| Compound | Symmetry | System | Theory | Remark | Result |
|---|---|---|---|---|---|
| Ni2Si | Pnma, #62 | random substitution of silicon by nickel, defect concentration 36% on the Si sublattice, 12.0 per 100 sites overall, FM starting configuration | PBEsol | a cell changed shape, which a film might not allow | typical distance from Si to the nearest Si 2.83 Å; typical distance from Si to the nearest Ni 2.32 Å; typical distance from Ni to the nearest Ni 2.40 Å |
| gaseous MoF5(NiPr2) | - | name: (diisopropylamido)pentafluoromolybdenum | r2SCAN-D4//ωB97X-D3(BJ) | not checked against measurements; the ion is at best metastable | adiabatic ionization energy 8.79 eV |
| adsorbate-free Rh(111) | - | surface Rh atom (bonded to 9 Rh, and to F of the adsorbate; level with the adsorbate-free surface's top heavy atom; one of 6 alike) beside the adsorbed product of the step WF5* → WF4* + F* (earlier: WF6 dissociates at its bond to F), surface concentration Γ = 1.01 nm⁻² | PBEsol ΔSCF on r2SCAN+rVV10 geometries | its lab check passed, but had no case like this; the product may have lower forms | core-level Rh 3d5/2 binding energy (from the Fermi level, calibrated to one measured line) 306.86 eV; core-level Rh 3d5/2 binding-energy shift (relative to the substrate's own line) -0.35 eV |
| amorphous In-Zn oxide (In:Zn = 1:1) | - | Zn atom (bonded to 4 O at 1.85 to 1.99 Å), defect-free, quenched sample 5 | HSE06 on r2SCAN geometries | such values missed their lab check; a learned potential made the glass | quadrupole coupling C_Q of ⁶⁷Zn -23.9 MHz |
| β-Si3N4(0001) with 6.0 NH2 and 6.0 NH per nm² | - | etch step (*N)2SiF2 + HBr(g) → (*N)SiBrF2 + *NH (HBr breaking the Si-N back bond; once the site has reacted with 1 HF; the site also has a dative bond to *NH2), 1.50 nm² cell | rev-vdW-DF2//r2SCAN+rVV10 | not checked against measurements; a proton is already shared or passed in the adsorbed state | adsorption energy before reaction (negative if bound) -1.23 eV |
| hydroxylated α-cristobalite SiO2(101) (single silanols, 4.9 OH/nm²) | - | reaction O-SiHMe2* + NH3 → O-SiMe2(NH2)* + H2 (co-reactant's ligand exchange; following O-H* + SiH2Me2 → O-SiHMe2* + H2; the grafted Si is bonded to one O of the surface), 1.63 nm² surface cell | transition-state theory on RPBE//r2SCAN+rVV10 | r2SCAN+rVV10 missed its lab check on barriers | log10 of the rate of crossing the barrier in s⁻¹ (from the gas at 1 Torr, per free site, 100 °C) -15.6; log10 of the rate of crossing the barrier in s⁻¹ (from the gas at 1 Torr, per free site, 200 °C) -12.2; log10 of the rate of crossing the barrier in s⁻¹ (from the gas at 1 Torr, per free site, 300 °C) -10.0; log10 of the rate of crossing the barrier in s⁻¹ (from the gas at 1 Torr, per free site, 400 °C) -8.4; log10 of the rate constant of crossing the barrier in s⁻¹ (from the adsorbed state, 100 °C) -9.0; log10 of the rate constant of crossing the barrier in s⁻¹ (from the adsorbed state, 200 °C) -4.8 |
| near-interface Ge vacancy in Al2O3/Ge(001) | - | on the Ge side, 4.7 Å from interface 1 (Al2O3 on the top (001) face of Ge), site with 4 Ge nearest neighbors | HSE06 | one site in one model; not converged with the cell's size; this method missed its lab check | transition level above valence band of Ge (-2/-3) 0.56 eV; transition level below conduction band of Ge (-2/-3) 0.11 eV; transition level above valence band of amorphous Al2O3 (-2/-3) 2.84 eV; transition level below conduction band of amorphous Al2O3 (-2/-3) 2.60 eV |
| CuCl2(001) | - | reaction Cu(PF3)* + 2 Cl* → Cu vacancy + CuCl2(PF3)(g) at a top Cu atom (originally bonded to 4 Cl), 1.67 nm² cell | HSE06-D3(BJ)//r2SCAN+rVV10 | not checked against measurements; a lower magnetic state may exist; a state may be metastable; its electronic state is in doubt | desorption energy of the etch product 2.47 eV |
| cubic InP | F-43m, #216 | Nb on the In site, spin state with total moment 1 μB for defect charge +1 and 2 μB for defect charge 0 | r²SCAN | such barriers missed their lab check, and real ones can be far lower | classical capture barrier from the configuration-coordinate curves (electron capture at charge +1) 0.42 eV; Marcus capture barrier (electron capture at charge +1) 0.41 eV; Marcus capture barrier (hole capture at charge 0) 0.23 eV |
| InGaAs2 | - | PKA on the As sublattice, zinc blende with CuAu ordering, recoil atom bonded to 2 Ga and 2 In, 144-atom cell, T = 0 K, recoil along [0.53 -1 -0.79], 57° away from the closest nearest-neighbour bond direction, passing 1.5 Å from the In atom 4.7 Å ahead | r2SCAN molecular dynamics | - | greatest kinetic energy of any other atom (after a recoil of 6.91 eV) 0.4 eV; greatest kinetic energy of any other atom (after a recoil of 8.29 eV) 0.7 eV; greatest kinetic energy of any other atom (after a recoil of 9.95 eV) 0.9 eV; greatest kinetic energy of any other atom (after a recoil of 10.9 eV) 0.9 eV; greatest kinetic energy of any other atom (after a recoil of 11.9 eV) 0.4 eV |
| the gas-phase dissociative ionization e⁻ + ScCl3(thf) → ScCl3⁺ + THF + 2 e⁻ | - | thf: tetrahydrofuran | ωB97M-V//ωB97X-D3(BJ) | not checked against measurements | thermochemical threshold energy at 0 K 12.60 eV |
| B3 AlAs | - | vacancy on the Al sublattice, N↑ − N↓ equivalent to 2 μB at q = +1 and 3 μB at q = 0, higher-lying local minimum at q = +1 | HSE06 | the same atoms are lower as another defect; may be a broken-symmetry spin state; the spin is unsure; such values missed their lab check | emission width at 0 K (electron capture at charge +1) 0.14 eV |